First-principles data

| formula | system | method | remark | initial-state O 1s binding-energy shift (relative to its element's mean in the defect-free film) [eV] | initial-state O 1s binding-energy shift (relative to the same atom without the defect) [eV] |
|---|---|---|---|---|---|
| a-InGaZnO$_{4}$ cooled at a rate of 270 × 10¹² K/s | O atom (bonded to 3 In; 2.77 Å from the defect) at an O vacancy holding one H (charge +1; as H on metal; the missing O was bonded to 2 In, 1 Ga and 1 Zn; nearest metals Ga at 1.8 Å, In at 2.2 Å, In at 2.3 Å, Zn at 2.4 Å and In at 3.6 Å) | r2SCAN | not checked against measurements; a learned potential made the glass; without the cell's charged background, about 0.2 eV higher per unit of positive charge; with the core hole its sign may differ | -0.09 | 0.31 |